First-principles data

Q: What does HSE06 hybrid DFT give for a neutral V(Sn) center in Zr2Ni2Sn (P4_2/mnm, No. 136) (40-atom supercell)?
A: The density of electronic states g(E) within roughly 0.4 eV on either side of the Fermi level is 0.455 states/eV per atom.

Q: What does DFT-LDA give for a neutral As(Se) center in Sc2AsSe (P4/mmm, No. 123) (32-atom supercell)?
A: The density of electronic states g(E) within roughly 0.4 eV on either side of the Fermi level is 0.381 states/eV per atom.